Simulation summary

MS1 gives As2Ni4Yb (No. 136) an electronic DOS in a window of about ±0.4 eV centered on the Fermi energy of 0.739 states/eV per atom.